{"compound": "a-Ca0.7Ta0.3O1.45/GaN insulator-semiconductor interface", "method": "r2SCAN with hybrid band edges", "remark": "a learned potential made the glass; this method failed a lab check: barrier for electrons", "ΔE_c (Ca0.7Ta0.3O1.45 relative to GaN) [eV]": 1.641}
{"compound": "a-Sr0.8Ta0.2O1.11N0.12/Si insulator-semiconductor interface", "method": "dielectric-dependent PBE0", "remark": "a learned potential made the glass; this method failed its lab check", "theoretical forbidden gap width of the dielectric [eV]": 4.563}
{"compound": "monoclinic Ni3Sn4 (001)/trigonal Ni2In3 (0001) interface", "method": "r2SCAN+rVV10", "interfacial work of separation [J/m²]": 1.79, "minimum interfacial distance [Å]": 2.42, "ΔΦ (Ni3Sn4 relative to Ni2In3) [eV]": 0.07}
{"compound": "cubic PrHg (111) contact on InSe (0001) [P-6m2]", "method": "r2SCAN+rVV10 with HSE06 band edges", "remark": "this method failed a lab check: a barrier's change between two metals on one substrate; 4f levels left out", "barrier height Φ_Bn [eV]": 0.84, "barrier height Φ_Bp [eV]": 0.27}